DFT results

1. InSiPS2 (space group P222): r2SCAN+rVV10 cell volume per atom 24.5 Å3/atom